With SevenNet-l3i5 (machine-learned potential), we obtain for La4Cu2LiZnSi4 in Imm2 a B_0 of 77 GPa.